First-principles data

## a-InGaZnO₄ (cooling rate 3 K/ps), O atom (neighbours Ga at 1.83 Å (which has 4 O), Zn at 1.89 Å (3 O), Zn at 1.97 Å (4 O); 2.54 Å from the defect) at an O vacancy holding one H (charge -1; as H on metal; the missing O was bonded to 1 Ga and 2 Zn; nearest metals Ga at 1.8 Å, Zn at 2.0 Å, Zn at 2.7 Å, Ga at 3.0 Å and Ga at 3.3 Å)
HSE06 ΔSCF on r²SCAN geometries results
remark: not checked against measurements; a learned potential made the glass; metals trap two of the electrons, and in HSE06 such forms are almost never as stable as charge +1; includes a lasting rearrangement of the glass; without the cell's charged background, about 0.2 eV higher per unit of positive charge
core-level O 1s binding-energy shift (relative to its element's mean in the defect-free film): -0.45 eV

## tin-doped tetragonal HfO₂ (P42/nmc) with 6.25% of cation sites taken by Sn and 3.12% of O sites empty without charge compensation, stress-free, one quasi-random Hf30Sn2O62 cell
r²SCAN+rVV10 results
remark: the tetragonal cell is distorted, and is tetragonal only on average; the cell is held, and may deform if free
mean Born effective charge of Sn: 3.24 e
mean Born effective charge of Hf: 5.26 e
mean Born effective charge of O: -2.65 e